Q: What does optB88-vdW give for As3GaN4 (P3m1)?
A: The calculated energy gap is 0.4 eV.

Task: estimate the GW (G0W0@PBE) result for ZnMg3O4 (C2/m, #12).
Answer: calculated energy gap 5.5 eV